Calculated properties

The Co_Pd defect (12-fold site) in La3Pd5Si (C2/m) (1 in 20) was studied in r2SCAN, where its density of electronic states g(E) within roughly 0.4 eV on either side of the Fermi level equals 0.495 states/eV per atom, its spin polarization near E_F equals -3.09 %, its net spin magnetization integrated over the cell equals 1.591 Bohr magnetons and its highest spin magnetic moment among all atomic sites equals 1.709 Bohr magnetons.
Within PBEsol, the Pd_Au defect (next to 2 Al, 7 Au and 1 Sr) in SrAu10Al2 (P-1) (1 in 20) is found to have a density of electronic states g(E) within roughly 0.4 eV on either side of the Fermi level of 0.272 states/eV per atom.
Al27Cu2Ni16 (Cm) (middle pair) was studied in mBEEF, where its density of electronic states g(E) within roughly 0.4 eV on either side of the Fermi level equals 0.249 states/eV per atom.
Within r2SCAN+SOC, the neutral Ti_Mo defect in ZrTi2MoN2 (P2/m) (24-atom cell) is found to have a density of electronic states g(E) within roughly 0.4 eV on either side of the Fermi level of 0.491 states/eV per atom.